r2SCAN gives interstitial Cs in a-SiCN:H with 39 at.% H (+1 charge state, average over supercells) (remark: the glass is a bond-switching model) a Bader charge of cesium (Cs) at the beginning of the diffusion hop of 0.88 e, a N↑ − N↓ in the initial state of migration of 0 Bohr magnetons, a distance between Cs and the closest neighboring atom in the initial configuration for migration of 2.78 Å and a distortion energy of the amorphous matrix in the initial state of migration of 0.29 eV.
r2SCAN+rVV10 gives single-atom Cs on a suspended graphene sheet with a 4N-substituted divacancy rim (at the site where it adsorbs) a net atomic charge of Cs from Bader analysis of 0.87 e and a shortest Cs-N distance of 2.92 Å.
r2SCAN+rVV10 predicts that one Cs atom on a free-standing trigonal-prismatic (1H) WS2 monolayer lacking one S atom in the upper face and the S atom directly beneath it (at the site where it adsorbs) has a net atomic charge of Cs from Bader analysis of 0.88 e, a Cs magnetic moment (Hirshfeld) of 0.01 Bohr magnetons, a total magnetic moment of 1 Bohr magnetons, a shortest Cs-S distance of 3.71 Å and a shortest Cs-W distance of 4.04 Å.
r2SCAN+rVV10 predicts that one cesium atom on a suspended hexagonal BN single layer with one boron monovacancy (at the site where it adsorbs) has a net atomic charge of Cs from Bader analysis of 0.88 e, a Cs magnetic moment (Hirshfeld) of 0.00 Bohr magnetons, a total magnetic moment of 2 Bohr magnetons and a shortest Cs-N distance of 2.96 Å.
r2SCAN+rVV10 predicts that one Cs atom on a perfect, vacancy-free 1H-MoSe2 ML sheet (freestanding) (at the site where it adsorbs) has a net atomic charge of Cs from Bader analysis of 0.90 e and a shortest Cs-Se distance of 3.52 Å.
r2SCAN predicts that an extra Cs atom in amorphous Al2O3 (charge +1, mean over cells' lowest sites) (remark: a learned potential made the glass) has a net atomic charge of Cs from Bader analysis of 0.82 e and a total magnetic moment of 0 Bohr magnetons.